{"formula": "the reaction HCOOH* → HCOO* + H* on Mo(110) precovered with 10.7 O per nm²", "case": "1.12 nm² cell", "xc": "rev-vdW-DF2", "remark": "this method missed its lab check on clean surfaces' barriers; the layer rearranges into a lower form than its reference; the layer has a lower arrangement that the search missed; counts from the reactant's rearranged layer; the top may be too high, as its layer is in a higher form than the reactant's", "activation barrier from the adsorbed reactant [eV]": 0.99, "reverse activation barrier from the separately adsorbed products [eV]": 2.09}
{"formula": "the gas-phase reaction SnH3(tBu) → SnH2 + isobutane", "xc": "PBE0-D3(BJ)", "remark": "not checked against measurements", "reaction enthalpy at 298 K [kJ/mol]": 53.1, "reaction entropy at 298 K and 1 bar [J/(mol K)]": 155}
{"formula": "amorphous InGaZnO_x (In/Ga/Zn molar ratio 2/2/1)", "case": "In atom (bonded to 5 O; 3.87 Å from the defect) at interstitial H (charge -1; as H on metal; nearest metals In at 1.9 Å, In at 1.9 Å, Zn at 3.0 Å, Ga at 3.3 Å and In at 3.4 Å)", "xc": "HSE06 on r2SCAN geometries", "remark": "such values missed their lab check, which had only other elements; a learned potential made the glass; usually not the lowest form at this charge", "quadrupole coupling C_Q of ¹¹⁵In [MHz]": 240}
{"formula": "Hf in place of one Ir atom 0.8 Å below the Si-terminated IrSi(011) surface", "case": "axes b < a < c", "xc": "RPBE on rescaled rev-vdW-DF2 geometries", "remark": "the same calculation in rev-vdW-DF2 missed its lab check on pure metals", "substitution energy (Hf taken from solid Hf, Ir returned to solid Ir) [eV]": 0.38}
{"formula": "the aqueous equilibrium [TaO(OH)4(H2O)]⁻ + C4H6O6 ⇌ [Ta(C4H3O6)(OH)3]⁻ + 3 H2O", "case": "ligand, in any protonation state: L-tartrate", "xc": "ωB97M-V/SMD//B3LYP-D4 with 12 explicit outer waters plus a DLPNO-CCSD(T) correction found without them", "remark": "not checked against measurements, and ωB97M-V/SMD's mean absolute error on binding constants is 1.8 log units", "log10 of the equilibrium constant at 25 °C": 12.0}
{"formula": "4-atom Ti cluster adsorbed on Si(111) whose top Si atoms each carry one CH3", "xc": "r2SCAN+rVV10", "remark": "this method missed its lab check; reactions weren't searched for, so a lower one may exist", "energy of a form that breaks surface bonds, relative to the lowest intact form [eV]": -6.05}
{"formula": "Si dangling bond (backed by two Ge and one Si) with B in place of the Si near the interface of HfO2/SiO2 on Si0.75Ge0.25(001) strained to Si", "case": "0.6 Å into the Si0.75Ge0.25 from interface 4, lower (001) face of Si0.75Ge0.25 against SiO2", "xc": "HSE", "remark": "one site in one model", "net spin moment (charge state -1) [μB]": 1, "length of the B atom's shortest bond, to Si (charge state -1) [Å]": 2.015, "intrinsic atomic orbital (IAO) charge of the B atom (charge state -1) [e]": -0.67, "largest Hirshfeld spin of one atom, on B (charge state -1) [μB]": 0.43}
{"formula": "dissociation of adsorbed CH2OH into adsorbed CH2 and OH on the Si-terminated (112) surface of tetragonal WSi2", "xc": "r2SCAN+rVV10//rev-vdW-DF2", "remark": "the same calculation in rev-vdW-DF2 missed its lab check", "activation barrier from the adsorbed reactant [eV]": 0.90}
{"formula": "amorphous InGaZnO_x (In/Ga/Zn molar ratio 2/3/1)", "case": "O atom (bonded to 2 In and 2 Ga; 3.77 Å from the defect) at interstitial H (charge -1; as H on metal; nearest metals Zn at 1.6 Å, Ga at 1.9 Å, Zn at 2.3 Å, Ga at 2.8 Å and Ga at 3.0 Å)", "xc": "r²SCAN", "remark": "such values missed their lab check; a learned potential made the glass; usually not the lowest form at this charge", "quadrupole coupling C_Q of ¹⁷O [MHz]": -2.48, "field-gradient asymmetry η": 0.45}
{"formula": "the gas-phase reaction TeMe2 + NH3 → TeMe(NH2) + CH4", "xc": "ωB97M-V//PBE0-D3(BJ)", "remark": "not checked against measurements", "reaction enthalpy at 298 K [kJ/mol]": 11.0, "Gibbs energy of reaction at 298 K and 1 bar [kJ/mol]": 13, "Gibbs energy of reaction at 500 K and 1 bar [kJ/mol]": 14, "Gibbs energy of reaction at 700 K and 1 bar [kJ/mol]": 16}
{"formula": "OH-terminated amorphous SiO2 (4.1 OH nm⁻²)", "case": "imidazole adsorbed, in-plane cell area 1.45 nm², pressure of the gas 10 Pa", "xc": "transition-state theory on r2SCAN+rVV10", "remark": "not checked against measurements; one patch of a glass that a learned potential made; the slab has a lower form", "log10 of the equilibrium fractional coverage by the intact molecule, ignoring reactions (250 °C)": -0.9}
{"formula": "hydroxylated monoclinic HfO2(-111) surface (2.3 terminal OH/nm², 2.3 bridging OH/nm²)", "case": "Mo atom (in Cl3MoO; bonded to O and 3 Cl, and to 2 O of the surface) of the adsorbed product of the step O-H* + MoOCl4 → O-MoOCl3* + HCl, adsorption density 0.76 nm⁻²", "xc": "r2SCAN+rVV10", "remark": "the product may have lower forms", "bond length Mo-O [Å]": 1.67, "shortest bond length Mo-Cl [Å]": 2.34, "longest bond length Mo-Cl [Å]": 2.56, "shortest bond length Mo-O (to the surface) [Å]": 1.71, "longest bond length Mo-O (to the surface) [Å]": 2.25, "height above the adsorbate-free surface's top heavy atom [Å]": 1.1}
{"formula": "the gas-phase dissociative electron attachment e⁻ + BH(NH3) → BH⁻ + NH3", "xc": "B2GP-PLYP-D3(BJ)//ωB97X-D3(BJ)", "remark": "not checked against measurements; a ground state's spin is unsure", "thermochemical threshold energy at 0 K [eV]": 0.51}
{"formula": "HfSi2", "sg": "Cmcm, No. 63", "case": "Cl substituting for Hf in an off-center position", "xc": "r²SCAN", "relaxation volume (216-site supercell) [Å³]": 11.1, "distance from the defect atom to the nearest Si atom [Å]": 2.43, "displacement of the Cl defect atom from the center of its site [Å]": 0.82, "Bader charge of the Cl defect atom [e]": -0.86}
{"formula": "isolated neutral O–In atom pair", "case": "most stable electronic state found, E = 0 for the dissociated atoms", "xc": "scalar-relativistic r2SCAN", "remark": "not checked against measurements", "interaction energy (1.8 Å apart) [eV]": -3.641}
{"formula": "gaseous ZrCl(NH2)", "case": "name: amidochlorozirconium", "xc": "r2SCAN-D4//ωB97X-D3(BJ)", "remark": "the singlet is spin-contaminated, so the true gap may differ much; a ground state's spin is unsure", "electronic energy of the singlet relative to the triplet [eV]": 0.12}
{"formula": "hexagonal La2O3", "sg": "P-3m1, No. 164", "case": "Al substituting for La, charge -1, spin 1/2, about Cs symmetry, nucleus: La with 7 O at 2.37 to 2.83 Å, 3.9 Å from the atom with the most spin", "xc": "HSE", "remark": "hardly checked against measurements for such a metal; the cell is far too small for this state; the orbital term is left out, and may be large; the isotropic part lacks core polarization", "principal ¹³⁹La hyperfine value (smallest in size) [MHz]": -3.72, "principal ¹³⁹La hyperfine value (middle in size) [MHz]": -12.9, "principal ¹³⁹La hyperfine value (largest in size) [MHz]": -14.3}
{"formula": "H-MoSTe/MoSe2 heterobilayer with AbA BaB stacking (top layer Te-Mo-S from the bottom up)", "case": "bottom-up stacking notation, uppercase anions, strained into a commensurate 1×1 cell", "xc": "HSE06-D3(BJ) on r2SCAN+rVV10 geometries", "remark": "not checked against measurements", "electrostatic potential step (vacuum above minus below) [mV]": -1495.0}
{"formula": "Au", "sg": "Fm-3m, No. 225", "case": "isolated [110] wire in vacuum, 0.73 nm in diameter,, 7 atoms/cell, 300 K, I ∥ wire axis, site-projected within atomic spheres", "xc": "r²SCAN", "share of the ballistic conductance (on the undercoordinated atoms) [%]": 86.0}
{"formula": "diamond (C)", "case": "substitutional Al", "xc": "r²SCAN", "Bader charge of the Al atom (defect charge +1) [e]": 2.41, "Bader charge of the Al atom (defect charge 0) [e]": 2.42, "Bader charge of the Al atom (defect charge -1) [e]": 2.42}
{"formula": "3C-SiC:In (F-43m, [In] = 3.0×10²¹ cm⁻³, 6.25% of C sites)", "case": "periodically repeated neutral dopants, lattice constants fixed at the undoped r2SCAN values, no SOC", "xc": "TASK on r2SCAN geometries", "remark": "not checked against measurements; one dopant per cell can't show mixed charge states", "number of free carriers per dopant in the host's bands": 0.00}
{"formula": "gas-phase dissociative electron attachment e⁻ + Rh(MeCp)(CO)2 → Rh(MeCp)(CO)⁻ + CO", "xc": "r2SCAN-D4//ωB97X-D3(BJ)", "remark": "not checked against measurements", "thermochemical threshold energy at 0 K [eV]": 1.02}
{"formula": "layer of atomic H on the Si-terminated tetragonal MoSi2(112) surface", "case": "H at a coverage of 9.7 × 10¹⁸ atoms m⁻²", "xc": "rev-vdW-DF2", "remark": "this method missed its lab check on pure metals", "mean adsorption energy per H atom (H taken from gaseous ½ H2, negative if exothermic) [eV]": -0.36}
{"formula": "atomic Cl adsorbed on bare 4H-SiC(11-20)", "case": "0.93/nm² coverage", "xc": "r2SCAN+rVV10", "net Bader charge on the adsorbate [e]": -0.80, "vacuum level shift on adsorption [eV]": 0.17, "magnitude of the adsorbate's Hirshfeld spin moment [μB]": 0.00}